Calculated properties

(1 0 0)-oriented tetragonal Ag3Zr2 surface in P4/nmm, no. 129, 7.0 Å thick; WC (remark: doubtful: it includes the strain energy of another functional's geometry); surface energy: 1.80 J/m^2
orthorhombic CuPd2Zr in Pmmn, no. 59, Ti-on-Zr substitution, substitution level 1/8; r2SCAN; lattice constant a: 4.574 angstrom; b-axis length: 5.558 angstrom; lattice parameter c: 4.835 angstrom; ⟨d⟩ from the doped site to its 12 NNs: 2.753 angstrom; per-atom volume change ΔV/V0: -1.100 %
MoRu6Al5 in Immm, (001) surface, 19.0 Å film; HISS (remark: doubtful: it includes the strain energy of another functional's geometry); surface energy: 2.60 J/m^2
trigonal Fe2LaBa3O9 in P-3m1, no. 164, neutral vacant Ba site (12-fold site), 30-atom host supercell; PBEsol; electronic density of states near the Fermi level (within about 0.4 eV): 0.234 states/eV per atom; spin polarization around the Fermi energy: -77.73 %; total spin magnetic moment of the cell: 12 μ_B; maximum local spin moment: 2.142 μ_B
rhombohedral AcKSeTe in R3m, no. 160; HSE06; enthalpy of formation: -1.86 eV atom⁻¹
SnS2 in R-3m, sheet, 2 layers; PBEsol+D3(BJ); electron affinity: 5.25 eV; vs experimental value: SnS2 (P-3m1): electron affinity = 4.2 eV
Sc4InGeC2 in P-6m2, neutral Ge-on-C antisite, 32-atom cell; HSE06; electronic density of states near the Fermi level (within about 0.4 eV): 0.300 states/eV per atom
orthorhombic NbRb3Se2Te2 in Fmm2, no. 42; PBEsol; volume per atom: 38.6 Å^3/atom
Mn3Ni in Fmmm; HSE12s; electronic density of states near the Fermi level (within about 0.4 eV): 0.244 states/eV per atom; spin polarization around the Fermi energy: -18.28 %; maximum local spin moment: 3.874 μ_B
(1 1 0)-oriented tetragonal PtRu3GeSi3 surface in P4mm, no. 99, 6.3 Å thick; HSE06 (remark: doubtful: it includes the strain energy of another functional's geometry); surface energy: 1.13 J/m^2
monoclinic BiAu2Pt2Ba2AsSb2 in Pm, no. 6; WC (remark: doubtful: it includes the strain energy of another functional's geometry); enthalpy of formation: -0.69 eV atom⁻¹
trigonal Ta2Hf2SSe7 in P3m1, no. 156, Sc-on-Ta substitution (next to 3 S and 3 Se), substitution level 1/6; HSE06+D3(BJ); electronic density of states near the Fermi level (within about 0.4 eV): 0.273 states/eV per atom
PdCuSn4 in Fmmm, neutral Pd vacancy, 24-atom cell; PBEsol; electronic density of states near the Fermi level (within about 0.4 eV): 0.423 states/eV per atom
(1 1 0)-oriented tetragonal Zn8Pd surface in I4/mmm, no. 139, 11.5 Å thick; BEEF-vdW (remark: doubtful: it includes the strain energy of another functional's geometry); surface energy: 0.91 J/m^2
(1 0 0)-oriented tetragonal Ag2Zr surface in I4/mmm, no. 139, 5.3 Å thick; PBEsol; surface energy: 1.74 J/m^2
orthorhombic CuGeO3 in Pmma, Au substituting for Ge, 1 in 6; r2SCAN+rVV10 (remark: not the ground state; doubtful: the cells may be in different spin or electronic states, so their differences needn't come from the stated change); total spin magnetic moment of the cell: 3 μ_B